Computed values

LaY2Pt3Sb3 (space group P3m1)
functional: r2SCAN with the gap of HSE06, with independent particles
extinction coefficient κ of the film at a wavelength of 365 nm: 2.12
thin-film refractive index (n) at λ = 365 nm: 2.56

orthorhombic Ag3Ge4P6Sn (space group Fmm2)
functional: r2SCAN with the gap of HSE06, with independent particles
extinction coefficient κ of the film at a wavelength of 365 nm: 2.51
thin-film refractive index (n) at λ = 365 nm: 4.05

rhombohedral AlBi2Ga2InSb2 (space group R3m)
functional: r2SCAN, with independent particles
extinction coefficient κ of the film at a wavelength of 365 nm: 2.46
thin-film refractive index (n) at λ = 365 nm: 4.03

chalcopyrite cadmium silicon arsenide
functional: r2SCAN+rVV10 with the gap of HSE06, with independent particles
extinction coefficient κ of the film at a wavelength of 365 nm: 1.80
thin-film refractive index (n) at λ = 365 nm: 3.83

triclinic As6Cd3MgSb2 (space group P1)
functional: r2SCAN+rVV10 with the gap of HSE06, with independent particles
extinction coefficient κ of the film at a wavelength of 365 nm: 2.96
thin-film refractive index (n) at λ = 365 nm: 3.72

ZrRuRhAl (space group F-43m)
functional: r2SCAN, with independent particles
extinction coefficient κ of the film at a wavelength of 365 nm: 2.50
thin-film refractive index (n) at λ = 365 nm: 4.03

tetragonal MgP4SSc4 (space group I4/mmm)
functional: r2SCAN, with independent particles
extinction coefficient κ of the film at a wavelength of 365 nm: 1.76
thin-film refractive index (n) at λ = 365 nm: 2.98

monoclinic As6Ga2In4Sr3 (space group P2/m)
functional: r2SCAN with the gap of HSE06, with independent particles
extinction coefficient κ of the film at a wavelength of 365 nm: 2.13
thin-film refractive index (n) at λ = 365 nm: 3.93

cubic BiGa4Sb3 (space group P-43m)
functional: r2SCAN, with independent particles
extinction coefficient κ of the film at a wavelength of 365 nm: 2.32
thin-film refractive index (n) at λ = 365 nm: 4.11

NiO2 (space group Pnnm)
functional: r2SCAN, with independent particles
extinction coefficient κ of the film at a wavelength of 365 nm: 2.64
thin-film refractive index (n) at λ = 365 nm: 2.73

orthorhombic ScSe5 (space group Cmcm)
functional: r2SCAN+rVV10, with independent particles
extinction coefficient κ of the film at a wavelength of 365 nm: 1.27
thin-film refractive index (n) at λ = 365 nm: 1.93

NiSi5P4 (space group I-4)
functional: r2SCAN with the gap of HSE06, with independent particles
extinction coefficient κ of the film at a wavelength of 365 nm: 2.53
thin-film refractive index (n) at λ = 365 nm: 3.50

trigonal Ge3SSe2 (space group P-3m1)
functional: r2SCAN+rVV10, with independent particles
extinction coefficient κ of the film at a wavelength of 365 nm: 2.28
thin-film refractive index (n) at λ = 365 nm: 3.70

trigonal Nb6O11V3 (space group P-3m1)
functional: r2SCAN+U with the gap of HSE06, with independent particles
extinction coefficient κ of the film at a wavelength of 365 nm: 1.82
thin-film refractive index (n) at λ = 365 nm: 3.14

triclinic Ba3O8Ti3 (space group P-1)
functional: r2SCAN+U with the gap of HSE06, with independent particles
extinction coefficient κ of the film at a wavelength of 365 nm: 0.11
thin-film refractive index (n) at λ = 365 nm: 2.08

trigonal Bi6CaS4 (space group P-3m1)
functional: r2SCAN, with independent particles
extinction coefficient κ of the film at a wavelength of 365 nm: 2.71
thin-film refractive index (n) at λ = 365 nm: 3.62

monoclinic AsBiDySbSe6 (space group P21/m)
functional: r2SCAN with the gap of HSE06, with independent particles
extinction coefficient κ of the film at a wavelength of 365 nm: 2.60
thin-film refractive index (n) at λ = 365 nm: 3.72

tetragonal Ba2CsPd2Si15 (space group I-4m2)
functional: r2SCAN, with independent particles
extinction coefficient κ of the film at a wavelength of 365 nm: 2.72
thin-film refractive index (n) at λ = 365 nm: 3.64

tetragonal C3Pr4Si8W8 (space group P4/mmm)
functional: r2SCAN, with independent particles
extinction coefficient κ of the film at a wavelength of 365 nm: 2.67
thin-film refractive index (n) at λ = 365 nm: 3.13

monoclinic bismuth oxytelluride (space group C2/m)
functional: r2SCAN with the gap of HSE06, with independent particles
extinction coefficient κ of the film at a wavelength of 365 nm: 2.24
thin-film refractive index (n) at λ = 365 nm: 3.51

tetragonal Al4CuSiW2 (space group P-4m2)
functional: r2SCAN, with independent particles
extinction coefficient κ of the film at a wavelength of 365 nm: 2.58
thin-film refractive index (n) at λ = 365 nm: 4.07

half-Heusler BiCoZr
functional: r2SCAN with the gap of HSE06, with independent particles
extinction coefficient κ of the film at a wavelength of 365 nm: 3.48
thin-film refractive index (n) at λ = 365 nm: 3.82

orthorhombic Fe2RuSe3Te3 (space group P212121)
functional: r2SCAN+rVV10 with the gap of HSE06, with independent particles
extinction coefficient κ of the film at a wavelength of 365 nm: 2.15
thin-film refractive index (n) at λ = 365 nm: 4.35

orthorhombic AsInSn3 (space group Pmn21)
functional: r2SCAN, with independent particles
extinction coefficient κ of the film at a wavelength of 365 nm: 2.63
thin-film refractive index (n) at λ = 365 nm: 3.67

trigonal LaO2Si3 (space group P-3m1)
functional: r2SCAN with the gap of HSE06, with independent particles
extinction coefficient κ of the film at a wavelength of 365 nm: 0.87
thin-film refractive index (n) at λ = 365 nm: 3.93

rhombohedral HRe3 (space group R-3c)
functional: r2SCAN, with independent particles
extinction coefficient κ of the film at a wavelength of 365 nm: 3.51
thin-film refractive index (n) at λ = 365 nm: 4.44

Li2Mn5O10 (space group P-1)
functional: r2SCAN+U with the gap of HSE06, with independent particles
extinction coefficient κ of the film at a wavelength of 365 nm: 0.52
thin-film refractive index (n) at λ = 365 nm: 2.50

wurtzite aluminum antimonide
functional: r2SCAN with the gap of HSE06, with independent particles
extinction coefficient κ of the film at a wavelength of 365 nm: 1.42
thin-film refractive index (n) at λ = 365 nm: 5.03

hexagonal Os3Sc2Si (space group P63/mmc)
functional: r2SCAN, with independent particles
extinction coefficient κ of the film at a wavelength of 365 nm: 2.88
thin-film refractive index (n) at λ = 365 nm: 2.64